rev-vdW-DF2 gives ordered Hf₀.₅Zr₀.₅O₂ (space group I-42m) an energy relative to the ordered Pmmn structure of -0.752 meV/atom.